Computed values

| compound | symmetry | case | theory | result |
|---|---|---|---|---|
| tetragonal Y₂Pt₂Sn intermetallic | P4/mbm | point defect Fe_Pt, 1 out of 12 | PBEsol+DMFT | largest long-lived d-shell local moment in the paramagnetic state 2.088 Bohr magnetons; largest instantaneous d-shell moment m_inst 2.442 Bohr magnetons |
| stannite Cu2ZnGeS4 | I-42m | V substituting for Ge, 1 in 4 | PBEsol+DMFT | largest long-lived d-shell local moment in the paramagnetic state 1.333 Bohr magnetons; largest instantaneous d-shell moment m_inst 2.052 Bohr magnetons |
| tetragonal CoPtNi₆ intermetallic | P4/mmm | neutral point defect Va_Pt, calculated in a cell of 32 atoms | PBEsol+DMFT | largest long-lived d-shell local moment in the paramagnetic state 1.521 Bohr magnetons; largest instantaneous d-shell moment m_inst 1.842 Bohr magnetons |
| monoclinic TiMnO₄ (titanium manganese oxide) | P2₁/c | - | PBEsol+DMFT | largest long-lived d-shell local moment in the paramagnetic state 2.916 Bohr magnetons; largest instantaneous d-shell moment m_inst 3.122 Bohr magnetons |
| trigonal Ru₅Co₇ intermetallic | P3m1 | point defect Mn_Co (site 1 of 7), 4.76% Mn substitution | PBEsol+DMFT | largest long-lived d-shell local moment in the paramagnetic state 2.670 Bohr magnetons; largest instantaneous d-shell moment m_inst 3.184 Bohr magnetons |
| Sc2Co3In | P63/mmc | - | PBEsol+DMFT | largest long-lived d-shell local moment in the paramagnetic state 0.401 Bohr magnetons; largest instantaneous d-shell moment m_inst 1.486 Bohr magnetons; quasiparticle mass renormalization 1.617 |
| La2RuIr3 | P63/mmc | - | PBEsol+DMFT | largest long-lived d-shell local moment in the paramagnetic state 0.168 Bohr magnetons; largest instantaneous d-shell moment m_inst 1.569 Bohr magnetons; quasiparticle mass renormalization 1.075 |
| cubic FeCaSrBaO₆ | F4̄3m | neutral point defect Baᵢ, calculated in a cell of 30 atoms | PBEsol+DMFT | largest long-lived d-shell local moment in the paramagnetic state 2.851 Bohr magnetons; largest instantaneous d-shell moment m_inst 3.120 Bohr magnetons |